Simulation summary

Crystal & Space group & System & Method & Remark & Result \\
\hline
hafnium oxide & Pca2$_1$ & Zr-O pair ($\mathrm{Zr_{Hf}}$–$\mathrm{O_{i}}$), charge +1, spin 1/2, about C1 symmetry, nucleus: O with 2 Hf at 2.06 to 2.10 Å and 1 Zr at 2.18 Å, 3.4 Å from the atom with the most spin & HSE & this charge is never the stable one; the electron may be partly the host's own & integrated p spin density inside the atomic PAW sphere 0.019 electrons \\
AlCl3(ads) on Al3Sc(111) (Al/Sc-terminated, precovered with Cp at 3.0 × 10¹⁴ cm⁻²) & - & 2.03 nm² cell & r2SCAN+rVV10//rev-vdW-DF2 & the same calculation in rev-vdW-DF2 missed its lab check on clean surfaces; the surface itself rearranges; may include a further rebuilding of the surface & chemisorption or physisorption energy (negative if bound) -1.49 eV \\
4H-silicon carbide & - & Ti-C pair ($\mathrm{Ti_{Si}}$–$\mathrm{C_{i}}$), polytype 4H, quasicubic (k) Si lattice site, defect charge -1, total spin 1/2, point group ≈ Cs & r2SCAN on HSE06 geometries & - & summed spin population Σρ(C) 0.68 electrons; summed spin population Σρ(Si) 0.19 electrons; summed spin population Σρ(Ti) 0.13 electrons \\
gallium phosphide & - & Ir on the Ga site (IrGa), net magnetization 1 μB (q = +1), 0 μB (q = 0) & r²SCAN & the spin is unsure; such values missed their lab check & emission linewidth at 0 K for electron capture by the +1 charge state 0.11 eV; emission FWHM at 0 K for hole capture in charge state 0 0.14 eV \\
α-cristobalite SiO2(101) with 4.9 single silanols per nm² & - & those unreacted O-H bonds that were held in place (5 per cell) around the step O-SiMe3* + ZnEt2 → O-ZnEt* + SiMe3Et (earlier: SiMe3(NMe2) binds at O-H and loses NMe2 as HNMe2), 1.6 nm² cell & finite-field PBEsol & not checked against measurements; the product may have lower forms; each bond is taken as a local mode & total infrared stretching intensity after the reaction step, polarised perpendicular to the surface 38 km/mol \\
initially bare Si(111), with adatoms and rest atoms (2×2), after adsorbing 1.3 Cl per nm² & - & 1.53 nm² cell & r2SCAN+rVV10 & from a provisional projection & initial mean ICOHP of intact Si–Si backbonds, surface Si later bonded to 1 added Cl -5.51 eV; back-bond strength as mean ICOHP after modification, intact Si–Si bonds of surface Si bonded to 1 added Cl -5.66 eV \\
porous low-k organosilicate glass (SiCOH) with two methyl groups per three Si atoms (simulated as Si$_{27}$C$_{18}$O$_{45}$H$_{54}$) & - & reaction Si-CH3 + HBr → Si-Br + CH4 of one molecule with one Si-CH3 bond, a single typical 1.84 Å bond between the attacked Si (bound to 3 O, 1 C) and the leaving C (bound to 3 H, 1 Si, angles to the bond 110°, 111°, 112°) & r2SCAN on r2SCAN+rVV10 geometries & the same calculation in r2SCAN+rVV10 missed its lab check on reaction energies; the glass is a bond-switching model & E$_{products}$ − E$_{reactants}$ (free molecule and empty glass as reactants, byproduct removed to the gas phase) -1.00 eV \\
gaseous SeMe(tBu)⁻ & - & doublet, in loosely held pieces, anion of: (tert-butyl)(methyl)selenium & ωB97X-D3(BJ) & the ion is at best metastable & closest Se-C distance 1.966 Å \\